Calculated properties

Within HSE06+SOC, Ba3Si2As4 (C2/c) is found to have a carrier concentration n = p in the undoped material at 600 K of 3.3e+14 cm^-3.
Electron transport in ZrAs2 (Pnma) was studied in r2SCAN+SOC (remark: The undoped crystal's own electrons and holes change the coefficient by 10 μV/K or more up to 10²¹ per cm³ at 300 K, up to 10²¹ at 600 K and up to 10²¹ at 900 K, and the second set's often at heavier doping and lower temperature too. Those values hang on the overlap, and on giving electrons and holes the same relaxation time. r2SCAN can close a real gap. HSE06 gives these bands no gap), where its Seebeck coefficient at 600 K and a carrier concentration of 1e+19 cm⁻³ equals -14 μV K⁻¹ and its Seebeck coefficient at 600 K and a carrier concentration of 1e+20 cm⁻³ equals -17 μV K⁻¹.
PbSb2Te4 (R-3m) was studied in r2SCAN+SOC (remark: The undoped crystal's own electrons and holes change the coefficient by 10 μV/K or more up to 10¹⁸ per cm³ at 300 K, up to 10¹⁹ at 600 K and up to 10²⁰ at 900 K, and the second set's often at heavier doping and lower temperature too. Those values hang on the gap, and on giving electrons and holes the same relaxation time. r2SCAN can close a real gap. HSE06 gives these bands a gap of 0.12 eV), where its intrinsic Seebeck coefficient along the a axis at 600 K equals -5 μV K⁻¹ and its intrinsic Seebeck coefficient along the a axis at 900 K equals -2 μV K⁻¹.
PtPd8Co2 (C2/m) was studied in r2SCAN+SOC, where its anisotropy constant K equals 0.39 MJ/m³, its magnetocrystalline anisotropy (MCA) equals 0.20 meV per magnetic atom, its anisotropy field equals 1.9 T, its magnetic hardness parameter κ equals 1.36 and its theoretical (BH)_max equals 53 kJ/m³.
C8H7CuO2S (Pc) was studied in r2SCAN+SOC, where its relaxation-time-normalized electrical conductivity of the undoped crystal along its most conductive axis at 600 K equals 3e-05 ×10¹⁸ per Ω m s, its relaxation-time-normalized electrical conductivity of the undoped crystal along its most conductive axis at 900 K equals 0.0036 ×10¹⁸ per Ω m s, its intrinsic conductivity per relaxation time σ/τ at 600 K along the second most conductive axis equals 1.8e-05 ×10¹⁸ per Ω m s and its intrinsic conductivity per relaxation time σ/τ at 900 K along the second most conductive axis equals 0.0017 ×10¹⁸ per Ω m s.
AgCs3Se (P2_1/m) was studied in r2SCAN+rVV10 shifted to the HSE06 gap, where its theoretical absorption threshold measured from the band-gap energy equals 0.19 eV and its direct absorption coefficient at 589 nm equals 7.1 per μm.
Within r²SCAN, Al2PtPd8 (C2/m) is found to have an electric field gradient (EFG) Vzz at platinum nuclei of -10.0 ×10²¹ V/m² and a (Vxx − Vyy)/Vzz at the Pt site of 0.10.
Holes in WMo2S6 (P3m1) was studied in r2SCAN+SOC (remark: The undoped crystal's own electrons and holes change the coefficient by 10 μV/K or more up to 10¹⁸ per cm³ at 900 K, and the second set's often at heavier doping and lower temperature too. Those values hang on the gap, and on giving electrons and holes the same relaxation time. r2SCAN usually makes a gap too narrow. HSE06 gives these bands a gap of 1.45 eV), where its (S²σ/τ)_max at T = 300 K equals 3.8 ×10¹⁰ W/(m K² s), its (S²σ/τ)_max at T = 600 K equals 11 ×10¹⁰ W/(m K² s) and its (S²σ/τ)_max at T = 900 K equals 20 ×10¹⁰ W/(m K² s).
A Nb substitutional on Zr (Nb_Zr) in ZrHf7O16 (P-1) (optimal growth conditions for forming the defect) was studied in r2SCAN with HSE06 band edges, where its charge-state +1 formation energy (EF at the VB maximum) equals -3.38 eV, its charge-state 0 formation energy (EF at the VB maximum) equals 0.44 eV and its charge-state -1 formation energy (EF at the VB maximum) equals 4.90 eV.
Within r²SCAN, IrCaSiO6 (P-31c) is found to have a theoretical electronic band gap of 0.5 eV.
Within r²SCAN, ZnO2H2 (P2_12_12_1) is found to have a 1D u_rms(Zn) at 0 K of 0.047 angstrom, a 1D u_rms(O) at 0 K of 0.064 angstrom and a 1D u_rms(H) at 0 K of 0.126 angstrom.
Sb on the Ga site (Sb_Ga) in Ga2SbAs (I-42d) was studied in HSE, where its (+2/+1) CTL above the VBM equals 0.51 eV, its (+2/+1) CTL below the CBM equals 0.56 eV, its (+1/0) CTL above the VBM equals 0.81 eV and its (+1/0) CTL below the CBM equals 0.26 eV.